{"formula": "stannite Cu₂ZnSiTe₄", "case": "temperature: 600, bands: hse06, carriers: electrons, doping: 19", "xc": "r2SCAN's bands fitted to HSE06's (with spin-orbit coupling)", "energy gap Eg of the band structure used, at the HSE06+SOC level [eV]": 0.92}
{"formula": "monoclinic CuP₂", "sg": "P2₁/c", "case": "temperature: 600, bands: hse06, carriers: holes, doping: 19", "xc": "r2SCAN's bands fitted to HSE06's (with spin-orbit coupling)", "energy gap Eg of the band structure used, at the HSE06+SOC level [eV]": 1.52}
{"formula": "monoclinic Sb₂Te₃", "sg": "C2/m", "xc": "r2SCAN's bands fitted to HSE06's (with spin-orbit coupling)", "energy gap Eg of the band structure used, at the HSE06+SOC level [eV]": 0.41}
{"formula": "cubic Ru₂HfSi", "sg": "Fm-3m", "case": "temperature: 900, bands: hse06, carriers: holes, doping: 19", "xc": "r2SCAN's bands fitted to HSE06's (with spin-orbit coupling)", "energy gap Eg of the band structure used, at the HSE06+SOC level [eV]": 0.80}
{"formula": "orthorhombic CuAuWTe₄", "sg": "I222", "case": "temperature: 600, bands: hse06, carriers: holes, doping: 19", "xc": "r2SCAN's bands fitted to HSE06's (with spin-orbit coupling)", "energy gap Eg of the band structure used, at the HSE06+SOC level [eV]": 0.94}
{"formula": "Ru2ZrSi", "sg": "Fm-3m", "case": "temperature: 900, bands: hse06, carriers: holes, doping: 19", "xc": "r2SCAN's bands fitted to HSE06's (with spin-orbit coupling)", "energy gap Eg of the band structure used, at the HSE06+SOC level [eV]": 0.89}
{"formula": "BaZn2As2", "sg": "P-3m1", "case": "temperature: 600, bands: hse06, carriers: electrons, doping: 19", "xc": "r2SCAN's bands fitted to HSE06's (with spin-orbit coupling)", "energy gap Eg of the band structure used, at the HSE06+SOC level [eV]": 0.85}
{"formula": "Rb2GaAlSn4", "sg": "P21", "xc": "r2SCAN's bands fitted to HSE06's (with spin-orbit coupling)", "energy gap Eg of the band structure used, at the HSE06+SOC level [eV]": 0.66}
{"formula": "orthorhombic Cu₂SiTe₃", "sg": "Cmc2₁", "case": "temperature: 900, bands: hse06, carriers: holes, doping: 19", "xc": "r2SCAN's bands fitted to HSE06's (with spin-orbit coupling)", "energy gap Eg of the band structure used, at the HSE06+SOC level [eV]": 0.81}
{"formula": "rhombohedral CdAs₂Cl₂", "sg": "R-3m", "case": "temperature: 900, bands: hse06, carriers: electrons, doping: 19", "xc": "r2SCAN's bands fitted to HSE06's (with spin-orbit coupling)", "energy gap Eg of the band structure used, at the HSE06+SOC level [eV]": 1.80}
{"formula": "cinnabar-type HgTe", "case": "temperature: 300, bands: hse06, carriers: holes, doping: 19", "xc": "r2SCAN's bands fitted to HSE06's (with spin-orbit coupling)", "energy gap Eg of the band structure used, at the HSE06+SOC level [eV]": 0.91}
{"formula": "tetragonal Cu₃TaTe₄", "sg": "P-42m", "case": "temperature: 600, bands: hse06, carriers: holes, doping: 19", "xc": "r2SCAN's bands fitted to HSE06's (with spin-orbit coupling)", "energy gap Eg of the band structure used, at the HSE06+SOC level [eV]": 0.96}
{"formula": "trigonal In₂S₃", "sg": "P3₁12", "case": "temperature: 300, bands: hse06, carriers: electrons, doping: 19", "xc": "r2SCAN's bands fitted to HSE06's (with spin-orbit coupling)", "energy gap Eg of the band structure used, at the HSE06+SOC level [eV]": 1.76}
{"formula": "orthorhombic TlBiS₄", "sg": "Ibca", "case": "temperature: 900, bands: hse06, carriers: electrons, doping: 19", "xc": "r2SCAN's bands fitted to HSE06's (with spin-orbit coupling)", "energy gap Eg of the band structure used, at the HSE06+SOC level [eV]": 0.51}
{"formula": "GaAlN2", "sg": "Pmc21", "case": "temperature: 300, bands: hse06, carriers: holes, doping: 19", "xc": "r2SCAN's bands fitted to HSE06's (with spin-orbit coupling)", "energy gap Eg of the band structure used, at the HSE06+SOC level [eV]": 4.37}
{"formula": "monoclinic Te₇S₂", "sg": "C2", "case": "temperature: 300, bands: hse06, carriers: holes, doping: 19", "xc": "r2SCAN's bands fitted to HSE06's (with spin-orbit coupling)", "energy gap Eg of the band structure used, at the HSE06+SOC level [eV]": 0.83}